Simulation summary

| Formula | Symmetry | Method | Remark | ΔE_mix vs. Pmmm SnGe2SiO8 and Pmmm SnHf2SiO8 [meV/atom] |
|---|---|---|---|---|
| SnHfGeSiO8 | Pmmm, orthorhombic | GGA-PBEsol | doubtful: it includes the strain energy of another functional's geometry | 55.48 |